compound, system, functional, remark, result
zinc-blende SiC, "defect pair of a C-site vacancy and N replacing C, 3C polytype, charge 0, spin 1/2, about Cs symmetry, nucleus: C with 4 Si at 1.87 to 1.90 Å, 1.87 Å from the atom with the most spin, mean of 2 alike", DFT-HSE06, -, carbon-13 contact hyperfine coupling 27.3 MHz; anisotropic ¹³C HFC A_aniso (A∥ = A_iso + 2A_aniso) 5.59 MHz; local spin population from Voronoi analysis 0.057 electrons; PAW-sphere s spin population of the atom 0.005 electrons; PAW-sphere p spin population of the atom 0.028 electrons
cubic diamond (C), "substitutional As, charge 0, spin 1/2, about C3v symmetry, nucleus: C with 4 C at 1.54 to 1.56 Å, 2.96 Å from the atom with the most spin, mean of 3 alike", DD-PBE0 on HSE06 geometries, the cell is far too small for this state, carbon-13 contact hyperfine coupling 43.5 MHz; anisotropic ¹³C HFC A_aniso (A∥ = A_iso + 2A_aniso) 0.83 MHz; local spin population from Voronoi analysis 0.012 electrons